Formula & Space group & Case & Theory & Result \\
\hline
ordered InP0.5As0.5 & Cm & (0 1 0) slab, d_slab = 8.5 Å & LDA & E_vac − E_VBM 5.19 eV \\
CdZnSeTe & Cc & (0 1 0) slab, d_slab = 12.9 Å & GGA-PBEsol & calculated band-gap energy 1.36 eV \\